Computed values

TiNb2N3 (P-3m1) by MACE-MPA-0 (machine-learned potential) → bulk modulus 299 GPa
B$_{2}$AlAs$_{3}$ (P3m1) by PBEsol → energy of formation 0.03 eV per atom
defect chalcopyrite mercury thiogallate, (001)-plane biaxial strain: +0.5% by PBEsol → energy relative to the unstrained cell 0.108 meV/atom, mean in-plane stress, positive in tension 0.236 GPa
Co3NiSi4 (R3) by LDA → volume 10.5 Å³ per atom
VHI (P63/mmc) by PBE → density of states within about 0.2 eV of the Fermi level 1.243 states/eV per atom, spin polarisation near the Fermi level 100 %, largest spin moment on one atom 2.466 μB
Hf$_{2}$ZrBC$_{2}$ (P3m1), ε_[0001] = -1%, uniaxial by PBE → density of states within about 0.2 eV of the Fermi level 0.251 states/eV per atom, energy relative to the unstrained cell 1.159 meV/atom, uniaxial stress, positive in tension -2.977 GPa
Mg5ZnO6 (C2/m), -2% biaxial strain in the (001) plane by PBEsol+D3 → volume 9.1 Å³ per atom
Ba$_{2}$SrSn$_{3}$O$_{9}$ (P4/mmm) by HSEsol → theoretical band gap 2.65 eV
GaAlSb2 (Cm), -2% biaxial strain in the (001) plane by PBE → density of states within about 0.2 eV of the Fermi level 0.405 states/eV per atom, energy relative to the unstrained cell 6.837 meV/atom, mean in-plane stress, positive in tension -2.304 GPa
Ge$_{2}$BiSb$_{3}$Te$_{8}$ (Cm), ε_[010] = +3%, uniaxial by PBEsol → energy relative to the unstrained cell 3.420 meV/atom, uniaxial stress, positive in tension 0.790 GPa
ordered AlAs$_{0.5}$Sb$_{0.5}$ (P-4m2) by PBEsol → lowest optical phonon at the zone centre (negative if imaginary) 74.01 cm⁻¹
HgMnSe$_{2}$ (R3m) by PBE (remark: doubtful) → density of states within about 0.2 eV of the Fermi level 0.035 states/eV per atom, spin polarisation near the Fermi level 45.48 %
BiSbCl3I3 (P3) by MACE-MPA-0+D3(BJ) (machine-learned potential) → elastic constant C44 2.72 GPa, Poisson's ratio (Hill average) 0.276
B1 aluminum nitride by GW (G0W0@PBE) → theoretical band gap 6.03 eV [measured: AlN (wurtzite, P63mc): band gap 6.2 eV (298 K)]
ordered Ga$_{0.5}$Al$_{0.5}$P (P3m1), at a pressure of 2 GPa by PBEsol → lowest optical phonon at the zone centre (negative if imaginary) 66.17 cm⁻¹
SiGa (Pm-3m) by LDA+SOC (remark: doubtful: it includes the strain energy of another functional's geometry) → energy relative to the I-4m2 structure 138.3 meV/atom
KTiS$_{2}$ (R-3m) by PBE → density of states within about 0.2 eV of the Fermi level 0.443 states/eV per atom, mean Fermi velocity 1.946 10⁵ m/s, largest spin moment on one atom 0.769 μB
WTiO$_{4}$ (Pmmm) by r2SCAN → lattice constant a 2.859 Å, lattice constant b 6.759 Å, lattice constant c 6.774 Å, density 7.501 g/cm³, mean distance to the nearest neighbour 1.967 Å, shortest distance from W to its first shell of neighbours 1.944 Å
La$_{4}$CuVO$_{8}$ (Cmmm) by PBE+U → volume 14.1 Å³ per atom
Ru$_{3}$Ir (Pmm2) by SevenNet-0 (machine-learned potential) → volume 14.1 Å³ per atom
ruthenium aluminide (P-6m2) by PET-OMat-S (machine-learned potential) → lowest optical phonon at the zone centre (negative if imaginary) 221.6 cm⁻¹
Al$_{3}$Co (Pm-3m) by EAM (force field) (remark: without LO-TO splitting) → top optical phonon 309 cm⁻¹
FeAl$_{6}$ (Cmcm) by EAM (force field) → volume 16.9 Å³ per atom
ordered PbZr$_{0.5}$Ti$_{0.5}$O$_{3}$ (P4/mmm) by LDA → hole mass (harmonic mean over directions) 0.418 m_e